SiO2, struck O lattice atom, α-quartz prototype, PKA CN = 2 (Si), N = 180 atoms, T = 0 K, v0 along [-0.37 -0.63 1 -0.83], 23° to a PKA→neighbor bond, impact parameter b = 0.6 Å for Si 1.5 Å downrange, E_PKA = 35.7 eV, single run by r2SCAN molecular dynamics → E_pot(t = 2.71 fs) − E_pot(perfect crystal) 11.54 eV, E_pot(t = 3.84 fs) − E_pot(perfect crystal) 19.15 eV, E_pot(t = 5.88 fs) − E_pot(perfect crystal) 11.98 eV, E_pot(t = 8.65 fs) − E_pot(perfect crystal) 8.72 eV, E_pot(t = 12.55 fs) − E_pot(perfect crystal) 12.45 eV, E_pot(t = 19 fs) − E_pot(perfect crystal) 14.41 eV
Si (Fd-3m), recoiling Si atom, bonded to 4 Si, 144-atom cell at 0 K, kicked along [-0.49 -1 -0.87], 56° from pointing at a bonded neighbour, on a line that passes 1.4 Å from the Si atom 3.6 Å ahead, one trajectory after a recoil of 18.8 eV by r2SCAN molecular dynamics → E_pot(t = 37.6 fs) − E_pot(perfect crystal) 9.79 eV, E_pot(t = 55.45 fs) − E_pot(perfect crystal) 10.34 eV, E_pot(t = 81.89 fs) − E_pot(perfect crystal) 13.70 eV, E_pot(t = 122.86 fs) − E_pot(perfect crystal) 14.02 eV
Al2O3, struck Al lattice atom, corundum lattice, primary knock-on atom with 6 bonds to O, 190-atom simulation cell at 0 K, initial velocity roughly 3° off one bond, towards the bond partner, 3° from the direction of a bonded neighbour and 115° to the c axis, impact parameter 0.1 Å for the O atom 1.9 Å ahead, one run at a recoil energy of 39.1 eV by r2SCAN molecular dynamics → E_pot(t = 3.37 fs) − E_pot(perfect crystal) 6.57 eV, E_pot(t = 4.73 fs) − E_pot(perfect crystal) 14.62 eV, E_pot(t = 7.75 fs) − E_pot(perfect crystal) 12.87 eV, E_pot(t = 11 fs) − E_pot(perfect crystal) 14.16 eV, E_pot(t = 15.86 fs) − E_pot(perfect crystal) 20.86 eV, E_pot(t = 24.1 fs) − E_pot(perfect crystal) 20.21 eV
MgO (Fm-3m), struck Mg lattice atom, one simulation of a primary knock-on atom with 6 bonds to oxygen, 0 K cell of 184 atoms, launched with 56.3 eV roughly 3° off [211] and 37° from head-on toward a bonded neighbor, launch line passing 1.1 Å from the oxygen atom 3.5 Å ahead by HSE06 on r2SCAN geometries (remark: not checked against measurements) → excess potential energy ΔE_pot over the pristine lattice at the trajectory's highest-energy snapshot 40.03 eV
C (Fd-3m), struck C lattice atom, struck atom bonded to 4 C, 56.3 eV transferred, single event, 184 atoms per cell, 0 K, initial momentum along [-1 -0.48 0.9], 16° off the direction to a bonded atom, C lying 1.5 Å downrange at a lateral offset of 0.4 Å by r2SCAN molecular dynamics → E_pot(t = 24.69 fs) − E_pot(perfect crystal) 44.15 eV, E_pot(t = 35.97 fs) − E_pot(perfect crystal) 45.01 eV, E_pot(t = 53.67 fs) − E_pot(perfect crystal) 41.84 eV, E_pot(t = 79.98 fs) − E_pot(perfect crystal) 34.43 eV, E_pot(t = 121.56 fs) − E_pot(perfect crystal) 34.20 eV, E_pot(t = 180.85 fs) − E_pot(perfect crystal) 27.41 eV
HfO2, recoiling O atom, monoclinic baddeleyite structure, axes a < b < c, β = 99°, bonded to 3 Hf, 192-atom cell at 0 K, kicked along [0.79 -1 0.68], 33° from pointing at a bonded neighbour, on a line that passes 1.0 Å from the O atom 2.6 Å ahead, one trajectory after a recoil of 29.7 eV by HSE06 on r2SCAN geometries (remark: not checked against measurements) → excess potential energy ΔE_pot over the pristine lattice at the trajectory's highest-energy snapshot 20.94 eV
Si3N4, recoiling N atom, β-Si3N4 structure, off the threefold axes, bonded to 3 Si, 182-atom cell at 0 K, kicked about 3° off the line of one of its bonds, away from that neighbour, 54° from pointing at a bonded neighbour, 93° from the c axis, on a line that passes 0.2 Å from the N atom 4.2 Å ahead, one trajectory after a recoil of 20.6 eV by r2SCAN molecular dynamics → E_pot(t = 2.72 fs) − E_pot(perfect crystal) 2.95 eV, E_pot(t = 3.44 fs) − E_pot(perfect crystal) 4.21 eV, E_pot(t = 5.79 fs) − E_pot(perfect crystal) 7.73 eV, E_pot(t = 8.5 fs) − E_pot(perfect crystal) 9.94 eV, E_pot(t = 11.61 fs) − E_pot(perfect crystal) 11.59 eV, E_pot(t = 17.96 fs) − E_pot(perfect crystal) 15.05 eV
Ge (Fd-3m), struck Ge lattice atom, struck atom bonded to 4 Ge, 17.2 eV transferred, single event, 144 atoms per cell, 0 K, initial momentum along [-1 -0.52 -0.09], 43° off the direction to a bonded atom, Ge lying 3.8 Å downrange at a lateral offset of 1.2 Å by DFT (r2SCAN) (remark: not checked against measurements) → excess potential energy ΔE_pot over the pristine lattice at the trajectory's highest-energy snapshot 15.07 eV
SiGe (F-43m), struck Ge lattice atom, one simulation of a primary knock-on atom with 4 bonds to silicon, 0 K cell of 144 atoms, launched with 17.2 eV roughly 3° off [100] and 52° from head-on toward a bonded neighbor, launch line passing 1.8 Å from the silicon atom 4.2 Å ahead by DFT (r2SCAN) (remark: not checked against measurements) → excess potential energy ΔE_pot over the pristine lattice at the trajectory's highest-energy snapshot 14.87 eV
SiC (P6_3mc), struck C lattice atom, 4H polytype, on one of the polytype's inequivalent sites, bonded to 4 Si, 192-atom cell at 0 K, kicked about 3° off [11-20], 36° from pointing at a bonded neighbour, on a line that passes 0.2 Å from the C atom 3.1 Å ahead, one trajectory after a recoil of 20.6 eV by r2SCAN molecular dynamics → E_pot(t = 271.43 fs) − E_pot(perfect crystal) 13.94 eV
WS2, struck S lattice atom, 2H polytype, bonded to 3 W, 150-atom cell at 0 K, at r2SCAN+rVV10's lattice, kicked about 3° off the line of one of its bonds, away from that neighbour, 98° from pointing at a bonded neighbour, 133° from the c axis, on a line that passes 0.3 Å from the S atom 4.8 Å ahead, one trajectory after a recoil of 9.95 eV by r2SCAN molecular dynamics → E_pot(t = 4.23 fs) − E_pot(perfect crystal) 0.59 eV, E_pot(t = 5.73 fs) − E_pot(perfect crystal) 0.97 eV, E_pot(t = 8.83 fs) − E_pot(perfect crystal) 1.90 eV, E_pot(t = 12.12 fs) − E_pot(perfect crystal) 2.94 eV, E_pot(t = 17.55 fs) − E_pot(perfect crystal) 4.54 eV, E_pot(t = 26.18 fs) − E_pot(perfect crystal) 6.42 eV